DFT results

According to PBE+D3(BJ), CdHgPCl (Pmm2, No. 25) (+2.4% biaxial strain in the (010) plane) has a volume of 29.2 Å³ per atom.